Simulation summary

We ran r2SCAN on Ni14PdPt intermetallic (Amm2) and found that its abs(m_spin) on Pd (SOC) is 0.26 Bohr magnetons, its abs(m_spin) on Pt (SOC) is 0.30 Bohr magnetons and its total spin magnetic moment with spin-orbit coupling is 11.19 μB per formula unit.

When Sc2HfGa2 intermetallic (P4/mbm) is calculated with r2SCAN, the abs(m_spin) on Sc (SOC) is 0.16 Bohr magnetons, the abs(m_spin) on Hf (SOC) is 0.37 Bohr magnetons and the total spin magnetic moment with spin-orbit coupling is 1.31 μB per formula unit.

We ran r2SCAN on CoPt5Cu4 intermetallic (P4/mmm) and found that its abs(m_spin) on Co (SOC) is 2.24 Bohr magnetons and its total spin magnetic moment with spin-orbit coupling is 2.86 μB per formula unit.

When NiSb2O4 (P42/mbc) is calculated with r2SCAN+U, the abs(m_spin) on Ni (SOC) is 1.70 Bohr magnetons.

We ran r2SCAN+rVV10 on the sodium protactinium iodide NaPaI4 (C2/m) and found that its abs(m_spin) on Pa (SOC) is 1.50 Bohr magnetons and its total spin magnetic moment with spin-orbit coupling is 1.94 μB per formula unit.

We ran r2SCAN on Mn2FePt5 (Cmmm) and found that its abs(m_spin) on Mn (SOC) is 4.01 Bohr magnetons, its abs(m_spin) on Fe (SOC) is 3.45 Bohr magnetons and its total spin magnetic moment with spin-orbit coupling is 4.48 μB per formula unit.

We ran r2SCAN on Co4Ir intermetallic (Imma) and found that its abs(m_spin) on Co (SOC) is 2.03 Bohr magnetons, its abs(m_spin) on Ir (SOC) is 0.73 Bohr magnetons and its total spin magnetic moment with spin-orbit coupling is 8.33 μB per formula unit.

When TlIn2NpBr6 (R3) is calculated with r2SCAN+rVV10, the abs(m_spin) on Np (SOC) is 3.62 Bohr magnetons and the total spin magnetic moment with spin-orbit coupling is 3.88 μB per formula unit.

We ran r2SCAN+U+rVV10 on the iron tin chloride FeSnCl4 (P21/c) and found that its abs(m_spin) on Fe (SOC) is 3.57 Bohr magnetons.

When the mercury nickel chloride HgNiCl5 (C2/c) is calculated with r2SCAN+U+rVV10, the abs(m_spin) on Ni (SOC) is 1.15 Bohr magnetons.

We ran r2SCAN on the radium palladium fluoride RaPdF4 (Cmc21) and found that its abs(m_spin) on Pd (SOC) is 1.29 Bohr magnetons.

When Rb2NaAmF6 (I4/m) is calculated with r2SCAN, the abs(m_spin) on Am (SOC) is 5.16 Bohr magnetons and the total spin magnetic moment with spin-orbit coupling is 5.83 μB per formula unit.